Simulation summary

## (100) face of Si0.5Ge0.5, 2×1 reconstructed and covered with one hydrogen per dimer atom, after gaining 3.3 HCl units per square nanometer, recoil ejection of GeH2 from the surface, kick along the outward normal to the group GeH2 as a whole, which has 2 Ge-Ge bonds to the surface and whose Ge lies 3.37 Å below the highest atom, 1.22 nm² cell at 0 K, one trajectory after a recoil of 5.147 eV
r2SCAN molecular dynamics results
max. displacement in the slab as the GeH2 group gets clear: 1.16 angstrom

## pristine Si(100) in the p(2×2) buckled-dimer reconstruction after an uptake of 5.1 Cl atoms nm⁻², recoil ejection of SiCl from the surface, kick along the outward normal to the group SiCl as a whole, which has 3 Si-Si bonds to the surface and whose Si lies 1.94 Å below the highest atom, 1.18 nm² cell at 0 K, one trajectory after a recoil of 9.406 eV
r2SCAN molecular dynamics results
max. displacement in the slab as the SiCl group gets clear: 1.05 angstrom

## fluorinated α-Al2O3(1-102), with 8.2 terminal F and 8.2 bridging F per nm², recoil ejection of AlF from the surface, kick along the outward normal to the group AlF as a whole with ligands that it shared with its neighbours, which has 5 Al-O and 2 F-Al bonds to the surface and whose Al lies 3.19 Å below the highest atom, 1.22 nm² cell at 0 K, one trajectory after a recoil of 21.16 eV
r2SCAN molecular dynamics results
max. displacement in the slab as the AlF3 group gets clear: 1.60 angstrom